{"compound": "GaN(0001):Cl (3 Cl per 4 top Ga)", "system": "top Ga atom (originally bonded to 3 N and 2 Cl) carrying 2 NMe2 (the surface has 2 Cl fewer), 1.05 nm² surface cell", "method": "r²SCAN+rVV10", "remark": "a state may be metastable; the polar slab has an unscreened field", "Bader atomic charge of Ga [e]": 1.67, "Σq_Bader over the ligands [e]": -0.96, "outward atomic displacement of Ga [Å]": 2.76, "shortest bond length between the Ga atom and the surface [Å]": 2.26, "N_b(Ga–surface), remaining": 1}